According to HISS, orthorhombic Ta3Ru (Immm, orthorhombic) (remark: doubtful: it includes the strain energy of another functional's geometry) has an energy relative to the P4/mmm structure of 39.03 meV/atom. At the r2SCAN meta-GGA level, rhombohedral ordered Mg0.5Zn0.5O (R-3m, rhombohedral) shows an energy relative to the P4/mmm structure of 1.84 meV/atom. According to PET-OMat-S+D3(BJ) (machine-learned potential), rhombohedral ordered SrS0.5Se0.5 (R3m, rhombohedral) has an energy relative to the P4/mmm structure of 74.92 meV/atom. According to PET-MAD-S 1.6 (machine-learned potential), TiGa (Amm2) has an energy relative to the P4/mmm structure of 73.86 meV/atom.